{"formula": "In5Sn2Bi5", "sg": "C2/m", "case": "(1 1 3) surface plane", "xc": "r2SCAN+rVV10", "remark": "perhaps lowered by a distortion", "surface formation energy [J/m2]": 0.38}
{"formula": "MnFeSi", "sg": "P3m1", "xc": "r²SCAN", "E_form [eV/atom]": -0.22}
{"formula": "Chevrel-phase lead molybdenum sulfide", "case": "(11-20) surface plane", "xc": "r²SCAN", "surface formation energy [J/m2]": 0.50}
{"formula": "Ca2TiO4", "sg": "P4_122", "xc": "HSE06", "theoretical minimum direct energy gap [eV]": 4.95, "mass density [g cm⁻³]": 3.38, "energy relative to competing phases [meV atom⁻¹]": 69}